First-principles data

r2SCAN+rVV10 run on amorphous Hf62Al27Zr11 oxide (remark: a learned potential made the glass) finished: harmonic heat capacity (500 K) = 0.398 J/(g K), harmonic heat capacity (600 K) = 0.413 J/(g K)
r2SCAN+rVV10 run on amorphous As₄₂Te₅₈ (at.%) (remark: a learned potential made the glass) finished: harmonic heat capacity (500 K) = 0.234 J/(g K), harmonic heat capacity (600 K) = 0.234 J/(g K)
DFT (r2SCAN) run on amorphous Fe72B19Ta9 (remark: a learned potential made the glass) finished: harmonic heat capacity (500 K) = 0.403 J/(g K), harmonic heat capacity (600 K) = 0.409 J/(g K)
r2SCAN+rVV10 run on amorphous Al44Si26B18Mg12 oxynitride with 8% N (remark: a learned potential made the glass) finished: harmonic heat capacity (100 K) = 0.258 J/(g K), harmonic heat capacity (150 K) = 0.427 J/(g K), harmonic heat capacity (200 K) = 0.573 J/(g K), harmonic heat capacity (250 K) = 0.695 J/(g K), harmonic heat capacity (300 K) = 0.795 J/(g K), harmonic heat capacity (400 K) = 0.943 J/(g K)
r2SCAN+rVV10 run on amorphous Ge₂₄Sb₁₃Te₆₃ (at.%) (remark: a learned potential made the glass) finished: harmonic heat capacity (500 K) = 0.217 J/(g K), harmonic heat capacity (600 K) = 0.218 J/(g K)
DFT (r2SCAN) run on Fe₅₇Ni₁₄Si₇B₂₂ glass (at.%) (remark: a learned potential made the glass) finished: harmonic heat capacity (100 K) = 0.230 J/(g K), harmonic heat capacity (150 K) = 0.336 J/(g K), harmonic heat capacity (200 K) = 0.403 J/(g K), harmonic heat capacity (250 K) = 0.446 J/(g K), harmonic heat capacity (300 K) = 0.475 J/(g K), harmonic heat capacity (400 K) = 0.508 J/(g K)
r2SCAN+rVV10 run on amorphous SnO₂–Ga₂O₃–Al₂O₃ (71 mol% SnO₂, 18.7 mol% Ga₂O₃, 10.3 mol% Al₂O₃) (remark: a learned potential made the glass) finished: harmonic heat capacity (500 K) = 0.515 J/(g K), harmonic heat capacity (600 K) = 0.534 J/(g K)
r2SCAN+rVV10 run on amorphous HfO₂–SrO–TiO₂ (60 mol% HfO₂, 33 mol% SrO, 7 mol% TiO₂) (remark: a learned potential made the glass) finished: harmonic heat capacity (500 K) = 0.364 J/(g K), harmonic heat capacity (600 K) = 0.374 J/(g K)